{"formula": "the gas-phase dissociative electron attachment e⁻ + RuH2F2 → RuH2F⁻ + F", "xc": "r²SCAN-D4//ωB97X-D3(BJ)", "remark": "not checked against measurements", "thermodynamic threshold energy at 0 K [eV]": 3.08}
{"formula": "gas-phase ion-pair formation e⁻ + AlMe2(tBu) → AlMe(tBu)⁺ + CH3⁻ + e⁻", "xc": "ωB97M-V//ωB97X-D3(BJ)", "remark": "not checked against measurements", "thermodynamic threshold energy at 0 K [eV]": 9.42}